Simulation summary

## clean (0001) surface of ruthenium, reaction Si(nPr)Cl3 → SiC3H7* + Cl* + Cl* + Cl* (Si(nPr)Cl3 = trichloro(propyl)silane), 1.01 nm² cell
optB88-vdW//r2SCAN+rVV10 results
remark: r2SCAN+rVV10 missed its lab check on barriers
activation barrier relative to the adsorbed state: 0.64 eV
ΔE‡ relative to the separated reactants: -0.28 eV

## gaseous CH3F
ωB97X-D3(BJ) results
μ: 1.96 D

## a-HfO2 with 6.7 F/nm², ligand transfer F* + Si(CH3)4 → CH3* + SiF(CH3)3, which hands CH3 to a top Hf atom (originally bonded to 5 F and 1 O), 1.19 nm² cell
RPBE//r2SCAN+rVV10 results
remark: not checked against measurements; one patch of a glass that a learned potential made; the surface is metastable, as it has a lower form
adsorption energy before reaction (negative if bound): 0.28 eV
overall reaction energy, separated reactants to separated products: 0.76 eV
ΔE from separated reactants to adsorbed products, prior to desorption: 1.32 eV
reaction energy of the product desorption step: -0.56 eV

## Pd2Si (dipalladium silicide) in P-62m, hexagonal, free-standing wire, 0.45 nm across and running along [0001],, 4 atoms per repeat, as Pd2Si2, 300 K, current along the wire
r2SCAN results
remark: not checked against measurements; partly reconstructed from the ideal cut; gapped, so only thermal carriers conduct and the value is very unsure; another spin state competes
ballistic conductance: 0.0004 G₀
ballistic conductance per unit cross-sectional area: 0.0002 ×10¹⁵ S/m²
ballistic conductance per unit area relative to bulk: 0.0004
conductivity relative to bulk at the same constant relaxation time: 0.0001